Computed values

When a single Sn adatom at a B step (with a triangular microfacet) of Au(111) is calculated with transition-state theory on PBEsol with r2SCAN+rVV10's prefactor (remark: the same calculation in r2SCAN+rVV10 missed its lab check on barriers), the per-path rate constant for hopping along the foot of the step at 25 °C is 1.6e+06 s⁻¹, the per-path rate constant for hopping along the foot of the step at 100 °C is 2.5e+07 s⁻¹, the per-path rate constant for hopping along the foot of the step at 250 °C is 5.9e+08 s⁻¹ and the per-path rate constant for hopping along the foot of the step at 400 °C is 3.4e+09 s⁻¹. When gas-phase ligand exchange between HfH<sub>3</sub>F and BH<sub>3</sub> to form HfH<sub>4</sub> and BH<sub>2</sub>F is calculated with ωB97X-D3(BJ), the new Hf–H bond length in the first product is 1.85 Å, the Mayer bond order (MBO) of the newly formed Hf–H bond in the first product is 0.96, the Hirshfeld charge of Hf in the first product is 0.76 e, the interatomic distance R(B-F) of the newly created bond in the second product is 1.32 Å, the Mayer's bond order for the new boron-fluorine bond in the second-listed product is 1.21 and the q(B) (Hirshfeld, second product) is 0.26 e. We ran r2SCAN+rVV10 on r2SCAN geometries on an extra Zn atom in amorphous Zr2Al2O7 (charge +2, mean over cells) (remark: not checked against measurements; a learned potential made the glass; a lower path may be missing) and found that its E<sub>m</sub> (10 Å, from lowest-energy site) is 2.39 eV. When an ordered monolayer of the aminosilane C16H21NSi (O-H* + R-SiMe2(NMe2) → O-SiMe2R* + HNMe2, R = biphenyl-4-yl) on fully OH-capped 4H-SiC(0001) surface, one OH per topmost Si (3.05 molecules/nm², 2 per cell) is calculated with BEEF-vdW on rev-vdW-DF2 geometries (remark: not checked against measurements; on the hexagonally stacked one of this polytype's two terraces), the grafting energy per molecule from the vapour onto the ungrafted surface (favourable when negative) is 0.20 eV. We ran PBE0-D3(BJ)//ωB97X-D3(BJ) on the gas-phase dissociation BH(iPr)2 → BH(iPr) + iPr (remark: not checked against measurements) and found that its bond dissociation energy at 0 K is 3.97 eV. We ran r2SCAN+rVV10 on Si,Ti co-doped antipolar orthorhombic Pbca ZrO<sub>2</sub> with 3.12% Si and 3.12% Ti on the cation sites (cell and ions relaxed to zero stress, single Zr<sub>30</sub>SiTiO<sub>64</sub> SQS cell) (remark: not checked against measurements; the polar phase is strongly distorted) and found that its total energy difference with respect to the polar Pca2_1 polymorph is 5.2 meV per formula unit. When an In atom (bonded to 6 O; 2.61 Å from the defect) at interstitial H (charge +1; as a hydroxyl; nearest metals Ga at 2.3 Å, In at 2.6 Å, Ga at 2.8 Å, Ga at 2.8 Å and Ga at 2.9 Å) in amorphous indium gallium zinc oxide with an atomic ratio of In:Ga:Zn = 1:2:1 is calculated with LAK on r2SCAN geometries (remark: such values missed their lab check, which had only other elements; a learned potential made the glass), the C_Q(¹¹⁵In) is 173 MHz. When Si<sub>3</sub>Ge:Ti (P-4m2, [Ti] = 7.5×10²⁰ cm⁻³, 2.08% of Si sites) (ordered alloy, periodic array of neutral dopants, site beside 2 Si and 2 Ge, at the undoped r2SCAN lattice, no spin-orbit coupling) is calculated with LAK on r2SCAN geometries (remark: the same calculation in HSE06 missed its lab check; other states lie between the host-like edges), the computed energy gap change due to doping, between the band edges of host character is 0.156 eV.